Simulation summary

Calculations on ZrOHI [No. 166] (at 2 GPa) with LDA yield a mean atomic volume of 14.6 Å³/atom.
Calculations on CN [Pnnm] (+1% uniaxial strain along [010]) with optB88-vdW yield a mean atomic volume of 6.3 Å³/atom.
With PBEsol, we obtain for Nb3W [No. 225] a mean atomic volume of 16.9 Å³/atom.
Calculations on Rh3Ir [No. 221] (-1.5% uniaxial strain along [001]) with PBEsol yield a mean atomic volume of 13.5 Å³/atom.
With HSE12s, we obtain for CoCu2In2 [No. 156] (remark: doubtful) a mean atomic volume of 17.7 Å³/atom.
With PET-OMAD-S (machine-learned potential), we obtain for CaSrAgGa [No. 216] a mean atomic volume of 26.2 Å³/atom.
Calculations on Ag2RhO2F [No. 164] with HSE06 yield a mean atomic volume of 12.6 Å³/atom.
Calculations on SnGe3S8 [C2/m] with r2SCAN+D3(BJ) yield a mean atomic volume of 20.6 Å³/atom.